DD-PBE0 on HSE06 geometries run on baddeleyite (ZrO2), substitutional C impurity at the O site complexed with a substitutional Sc impurity at the Zr site, charge 0, spin 1/2, on the O site with 3 Zr at a mean 2.09 Å, about C1 symmetry, nucleus: O with 3 Zr at 2.15 to 2.25 Å and 1 Sc at 2.21 Å, 2.66 Å from the atom with the most spin (remark: this charge is never the stable one) finished: ¹⁷O A_iso = -20.3 MHz, anisotropic part b of the ¹⁷O hyperfine interaction (A∥ = a_iso + 2b) = -6.25 MHz, quadrupolar coupling constant χ of oxygen-17 = 0.81 MHz, atomic spin population (Voronoi partitioning) = 0.044 electrons
HSE06 on r2SCAN geometries run on amorphous In-Ga mixed oxide with a molar In-to-Ga ratio of 1:1, O atom (bonded to 2 In and 1 Ga; 3.88 Å from the defect) at an O vacancy (charge 0; the missing O was bonded to 3 Ga; nearest metals Ga at 1.4 Å, Ga at 1.9 Å, Ga at 2.3 Å, In at 3.4 Å and Ga at 3.7 Å) (remark: such values missed their lab check; a learned potential made the glass) finished: ¹⁷O QCC (C_Q) = 6.34 MHz
rev-vdW-DF2 on r2SCAN+rVV10 geometries run on a-Y2Si2O7, one triplet O2 molecule, at one cell's bottleneck, in a ring of 2 Y, 3 Si and 5 O atoms, centred 1.61 Å from the nearest atom of the undisturbed glass, closest contact O to O 2.32 Å (remark: not checked against measurements; a learned potential made the glass; bonds of the glass change; the search can miss sites where the gas takes an electron or reacts; a lower path may be missing) finished: bottleneck energy of the easiest permeation path through the glass, relative to the permeant in vacuum = 3.08 eV, diffusion barrier (highest point on the lowest-barrier path through the glass, relative to the lowest-energy site) = 2.92 eV
r2SCAN+rVV10 run on monolayer MoS2, with one top S in 16 missing, reaction AlMe3 → AlMe2* + Me* (dissociative adsorption), 1.40 nm² cell (remark: a structure isn't fully relaxed; its electronic state is in doubt) finished: ZPE correction to the activation barrier, relative to the adsorbed state = 0.02 eV, zero-point correction to ETS, with the separated reactants as the zero of energy = 0.03 eV
LAK on r2SCAN geometries run on amorphous indium gallium zinc oxide with an atomic ratio of In:Ga:Zn = 1:4:1, O atom (bonded to 3 Ga; to 1 In, 2 Ga and 1 Zn without the defect; 3.70 Å from the defect) at an O vacancy (charge +2; the missing O was bonded to 1 In, 1 Ga and 1 Zn; nearest metals Ga at 2.0 Å, Zn at 2.3 Å, In at 2.8 Å, Ga at 3.1 Å and Zn at 3.1 Å) (remark: such values missed their lab check; a learned potential made the glass; includes a lasting rearrangement of the glass) finished: ¹⁷O QCC (C_Q) = 3.88 MHz
PBEsol on HSE06 geometries run on amorphous HfO2 film on amorphous InGaZnO4, model's only O atom bonded to two Hf, one Ga and one Zn in the amorphous HfO2 in a stack (remark: atoms' shifts narrowly missed their lab check; one small model of the interface) finished: initial-state O 1s core-level shift relative to the mean line inside amorphous HfO2 = 0.42 eV
DFT (LDA) run on bilayer of GaSe-type In2SSe (S-In-In-Se from the bottom) in AbbA CaaC stacking, site order: bottom to top, uppercase = anion (remark: not checked against measurements) finished: energy of the valence band top measured from the vacuum level above = -5.842 eV, energy of the conduction band bottom with the top-side vacuum level set to zero = -4.646 eV
PBEsol ΔSCF on r2SCAN+rVV10 geometries run on adsorbate-free cubic-phase TaN(100) with structural distortion, surface Ta atom (bonded to H and 5 N; 0.6 Å below the adsorbate-free surface's top heavy atom; one of 3 alike) beside intact adsorbed SiH3(NiPr2), surface coverage 0.65 nm⁻² (remark: its lab check passed, but had no case like this; the thin slab distorts; the surface is metastable, as it has a lower form; the slab is probably too thin, so it may be 0.4 eV off; its calibration, in a metal, may not carry over; at best metastable, as a reacted form is lower) finished: EB(Ta 4f7/2) (EF = 0, calibrated to one experimental line) = 23.58 eV
vdW-DF2 run on hexamethyldisilazane (HMDS) adsorbed on the bare Al(111) surface, non-dissociative adsorption, θ = 0.91 nm⁻² (remark: the same calculation in r2SCAN+rVV10 missed its lab check) finished: adsorption energy E_ads (negative = exothermic) = -0.56 eV
HISS run on oxygen-vacancy–sulfur complex near the interface of an amorphous HfO2 film on amorphous In2O3, 1.0 Å into the a-HfO2 from interface 1 (remark: one site in one model; a metastable level in HSE06; includes a wider rearrangement of the stack; its depth differs with its charge; the same calculation in HSE06 missed its lab check) finished: (+6/+4) charge transition level above the VBM of amorphous In2O3 = 1.98 eV
harmonic transition-state theory on r2SCAN+rVV10//rev-vdW-DF2 run on SiBr2_ad → SiBr_ad + Br_ad on the (010) facet of ScSi terminated by both Sc and Si (axis lengths c < a < b) (remark: the same calculation in rev-vdW-DF2 missed its lab check on barriers; no saddle was found on the path) finished: lg(k_fwd/s⁻¹) at 200 °C = 13.0, lg(k_fwd/s⁻¹) at 300 °C = 13.1, lg(k_fwd/s⁻¹) at 400 °C = 13.1, base-10 logarithm of the reactive sticking coefficient at 300 °C = 0.0
r2SCAN ΔSCF on r2SCAN+rVV10 geometries run on bare, unpassivated (001) surface of the C54 polymorph of TiSi2, O atom (bonded to S, and to Si and Ti of the surface) of intact adsorbed SO2, surface coverage 0.64 nm⁻² (remark: its lab check passed, but had no case like this; the thin slab distorts; the surface is metastable, as it has a lower form; at best metastable, as a reacted form is lower) finished: EB(O 1s) (EF = 0, calibrated to one experimental line) = 532.04 eV
HISS run on bixbyite In2O3 [Ia-3], Sn on In's site next to a vacancy of O, on the In site with 6 O neighbours at a mean 2.19 Å, net spin 1 μB at charge +2 and 0 μB at charge +1 (remark: one charge is never the lowest (negative U); the pair isn't bound at some charges; from an extrapolated curve; such values missed their lab check) finished: reorganisation energy λ for q = +1, starting at the q = +2 equilibrium geometry = 0.80 eV, Huang–Rhys factor S for relaxation in charge state +1 from the geometry of charge state +2 = 27
DFT-HSE06 run on monoclinic Ga2O3, substitutional Ca impurity at the Ga site complexed with H in an interstitial position, at the Ga site with 6 O neighbors (average distance 2.00 Å), spin moment 1 μB in the +1 charge state and 0 μB in the 0 charge state (remark: the host also self-traps holes; from an extrapolated curve; such barriers missed their lab check, and real ones can be far lower) finished: classical h⁺ capture barrier (CCD curve crossing, q_initial = 0) = 0.07 eV, Eb (Marcus), hole capture, q = 0 = 0.09 eV
harmonic transition-state theory on RPBE//rev-vdW-DF2 run on reaction CuH* + H* → Cu* + H2* on Al/Cu-terminated θ-CuAl2(101) (remark: the saddle is only one stage's, and another may be higher; DFT didn't follow the whole path) finished: log10 of the forward rate constant in s⁻¹ at 200 °C, per site at unit coverages = 2.9, log10 of the forward rate constant in s⁻¹ at 300 °C, per site at unit coverages = 4.8, log10 of the forward rate constant in s⁻¹ at 400 °C, per site at unit coverages = 6.1, log10 of the reverse rate constant in s⁻¹ at 300 °C, per site at unit coverages = 2.8
DFT-HSE06 run on c-Si, As on a lattice site complexed with Pt on a lattice site, spin-polarized, total moment 1 μB at charge state 0 and 2 μB at charge state -1 (remark: the spin is unsure; such barriers missed their lab check, and real ones can be far lower) finished: classical barrier for electron capture at charge state 0 (configuration-coordinate diagram) = 0.00 eV, Marcus electron-capture barrier, q = 0 = 0.00 eV, Eb (Marcus), hole capture, q = -1 = 1.60 eV
HSE06 on r2SCAN geometries run on amorphous In-Zn mixed oxide with a molar In-to-Zn ratio of 5:1, O atom (bonded to 4 In; 3.03 Å from the defect) at an O vacancy (charge 0; the missing O was bonded to 2 In and 1 Zn; nearest metals Zn at 1.7 Å, In at 2.1 Å, In at 2.5 Å, Zn at 2.7 Å and In at 3.0 Å) (remark: such values missed their lab check; a learned potential made the glass; it may ionize in a larger cell) finished: ¹⁷O QCC (C_Q) = 3.09 MHz
HSE06 ΔSCF on r2SCAN+rVV10 geometries run on bare Cu2O(111), C atom (in C5H8N2; bonded to H, C and N; one of 2 alike) of reacted 1,3-dimethylimidazol-2-ylidene (turned into C5H8N2O (with O from the slab, with no bond to the surface)), coverage 0.81 per nm² (remark: its lab check passed, but had no case like this; another termination may be more stable; the surface is metastable, as it has a lower form; includes a rearrangement of the slab; other products may be lower; less sure, as electrons probably drifted into a level that the hole pulls down) finished: BE(C 1s) relative to E_vac of the surface prior to adsorption (single-line experimental calibration) = 291.48 eV
HSE06 on r2SCAN geometries (VASP) run on BAs [F-43m], C solute atom at an As lattice site, coherent TB on (111),, ortho-twin, in the -1 charge state (remark: not checked against measurements; uncertain by about 0.005 eV from the potential step across the fault) finished: dopant segregation energy at the site closest to the fault plane, taken from the side of the polar fault with the lower dopant energy, negative values meaning segregation is favored = 0.098 eV, minimum segregation energy over sites near the planar fault, for the side of the polar fault on which the defect has the lower energy, negative if bound to the fault = 0.013 eV
PBEsol on HSE06 geometries run on SiO2 on 4H-SiC(0001) and (000-1) (model 4), regular C-C bond with added 2 F (charge +1; spin moment 1 μB; 0.1 Å into the 4H-SiC from the interface at the Si face (0001) of 4H-SiC; nearest its centre are F at 1.3 Å, C at 1.4 Å and C at 1.7 Å) in a stack (remark: atoms' shifts narrowly missed their lab check; one small model of the interface; the passivant doesn't stay bonded at the defect; a bond of the stack has broken; the named bond stays whole, and another breaks) finished: defect-induced initial-state O 1s CLS of a single atom at 2.9 Å from the centre of the defect = 0.47 eV, defect-induced initial-state O 1s CLS of a single atom at 3.1 Å from the centre of the defect = 0.98 eV, defect-induced initial-state C 1s CLS of a single atom at 3.3 Å from the centre of the defect = 0.61 eV, defect-induced initial-state O 1s CLS of a single atom at 3.4 Å from the centre of the defect = 0.20 eV, defect-induced initial-state Si 2p CLS of a single atom at 3.5 Å from the centre of the defect = 0.55 eV, defect-induced initial-state O 1s CLS of a single atom at 3.6 Å from the centre of the defect = 0.15 eV
harmonic transition-state theory on rev-vdW-DF2 run on breakdown of Ir(CH2CHCH2)(CO)3* into Ir(CO)3* and CH2CHCH2* on an Ir(111) surface carrying a preadsorbed O layer of 7.4 atoms per nm², in-plane cell area 1.61 nm² (remark: this method missed its lab check on clean surfaces' barriers; a ligand is bound by another atom than usual; an adsorbed state may be short-lived; the barrier may be far too high, as the path may not begin at the reactant's lowest pose; a lower path, on which other bonds change too, may exist; may be too fast, as any rise to the separated fragments isn't counted) finished: lg(k_fwd/s⁻¹) at 200 °C = -4.4, lg(k_fwd/s⁻¹) at 300 °C = -1.5, lg(k_fwd/s⁻¹) at 400 °C = 0.6
DFT-r2SCAN run on IrSi [Pnma], Cu diffusion via vacancies, substitutional on the Ir site, paired with an Ir vacancy, b < a < c setting (remark: not checked against measurements; an upper bound; activation energies built on it missed their lab check) finished: Em along [010] = 3.16 eV, upper limit on the migration energy for diffusion in all three dimensions = 3.20 eV, energy of the highest solute–vacancy exchange transition state above the lowest-energy solute–vacancy pair = 2.36 eV
DLPNO-CCSD(T)/CBS//B3LYP-D4 plus ωB97M-V/SMD solvation run on reaction in which H2O2 in water oxidizes the aluminum–phosphorus bond of the AlP model cluster AlCl2(H2O)-PH2, 1 M etchant, +3 explicit H2O, multi-step oxidation (remark: this method missed its lab check; includes the metal's uptake of water; the metal may hold too few waters) finished: G_rel of the reactant complex (RC) at 25 °C, with the infinitely separated reactants set to zero = 5.6 kJ/mol, ΔG_TS1 relative to infinitely separated reactants (transfer of 3 H), 25 °C = 44.0 kJ/mol, Gibbs energy of I1 relative to the free reactants, with the bond whole and no new non-water group on the metal, at 25 °C = -51.6 kJ/mol, ΔG(separated reactants → transition state 2) for forming the Al–O bond at 25 °C = -29.0 kJ/mol, ΔG of the second intermediate vs. separated reactants (bond intact, new ligand other than H2O on the metal, 25 °C) = -41.0 kJ/mol, G_rel of the 3rd TS (2 H transfers, T = 25 °C, separated reactants as reference) = -8.8 kJ/mol
r2SCAN+rVV10//rev-vdW-DF2 run on reaction Ru(CH3)Cp(CO)2(g) + 23/4 NH3(g) → Ru(s) + 23/4 HCN(g) + 2 CO(g) + 37/4 H2(g) + 1/4 CH4(g) (remark: this method missed its lab check, putting depositions too far uphill) finished: reaction energy (electronic) = 14.96 eV, reaction free energy ΔG(T = 200 °C, pi = 1 bar for each gas) = 5.99 eV, reaction free energy ΔG(T = 300 °C, pi = 1 bar for each gas) = 4.58 eV, reaction free energy ΔG(T = 400 °C, pi = 1 bar for each gas) = 3.16 eV
HSE06 ΔSCF run on amorphous SiO2 on amorphous InGaZnO4 (model 2), O atom (bonded to 1 O at 1.44 Å, 1 Ga at 1.92 Å and 1 In at 2.34 Å; 3.2 Å from the defect's centre; 2.3 Å into the amorphous InGaZnO4 from the interface) at a Ga vacancy with added H (charge 0; 1.3 Å into the amorphous InGaZnO4 from the interface) in a stack (remark: atoms' shifts narrowly missed their lab check; one small model of the interface; includes a wider rearrangement of the stack; atoms move off their sites) finished: change in the same atom's O 1s binding energy on introducing the defect = 1.09 eV
optB88-vdW//rev-vdW-DF2 run on dissociation of SiH3N(C(CH3)(NCH(CH3)2))(CH(CH3)2)* into iPr-amd* and SiH3* on Si-terminated CoSi2(111), iPr-amd: N,N'-diisopropylacetamidinate (remark: the same calculation in rev-vdW-DF2 missed its lab check; a lower, chelated state may have been missed) finished: activation energy from the adsorbed reactant = 0.79 eV
rev-vdW-DF2 run on PtF6/HCOOH process for Pt, PtF6(g) + 3 HCOOH(g) → Pt(s) + 3 CO2(g) + 6 HF(g) (remark: this method missed its lab check, putting depositions too far uphill) finished: reaction energy (electronic) = -8.53 eV, reaction free energy ΔG(T = 200 °C, pi = 1 bar for each gas) = -11.80 eV, reaction free energy ΔG(T = 300 °C, pi = 1 bar for each gas) = -12.44 eV, reaction free energy ΔG(T = 400 °C, pi = 1 bar for each gas) = -13.08 eV
binary-encounter-Bethe (BEB) theory on G0W0 levels//ωB97X-D3(BJ) run on gaseous AlMe2(iPr), name: isopropyldimethylaluminium (remark: not checked against measurements) finished: total electron-impact ionization cross section at 70 eV = 19.2 Å², total electron-impact ionization cross section at 100 eV = 18.3 Å², total electron-impact ionization cross section at 200 eV = 14.1 Å², total electron-impact ionization cross section at 500 eV = 8.05 Å², total electron-impact ionization cross section at 1000 eV = 4.83 Å²
r2SCAN+rVV10 with HSE06 band edges run on stibnite Sb2S3, Co in an interstitial position (remark: a lower state may be missing; less sure for a partly filled d or f shell; a charge may not be stable) finished: (3+/2+) triple donor level above the valence band = 0.07 eV, (3+/2+) triple donor level below the conduction band = 1.76 eV
DFT-r2SCAN run on GaAlAs2 (space group P-4m2) in which Cd replaces 3.12% of the Ga atoms (3.4×10²⁰ cm⁻³), ordered alloy phase, periodic dopants in the neutral charge state, undoped r2SCAN lattice vectors, spin-orbit effects omitted (remark: not checked against measurements) finished: v_doped/v_undoped (band velocity at the Fermi surface, supercell folding corrected) = 0.91, fraction of spectral weight remaining in the unfolded band at the Fermi surface (FS) = 80 %, proportion of the band's wavefunction weight on Cd sites at E = EF = 3.9 %, projected weight of the undoped band on the atom to be replaced, at the Fermi surface = 0.4 %
PBEsol on HSE06 geometries run on ZB GaAs, substitutional B impurity at the Ga site complexed with a vacancy on the Ga sublattice, charge -2, spin 1/2, about Cs symmetry, nucleus: Ga with 4 As at 2.44 to 2.50 Å, 2.5 Å from the atom with the most spin, mean of 2 alike finished: atomic spin population (Voronoi partitioning) = 0.015 electrons
DFT-PBEsol run on Cl diffusion along the coincidence interface of Cu(111) with O-terminated α-quartz SiO2(0001), matched at 4:1 surface cells, rotated by 0°, SiO2 strained by 2.8% and 2.8% (remark: the same calculation in r2SCAN missed its lab check; an idealized interface; may depend on the cell's width) finished: Cl interstitial/interstitialcy migration energy, [-101] direction = 1.90 eV, Cl interstitial/interstitialcy migration energy, [1-21] direction = 1.90 eV